Computed values

Sc2Se in I4/mmm (on the lattice of Sc2Te) was studied in optB86b-vdW, where its theoretical energy gap equals 0.00 eV.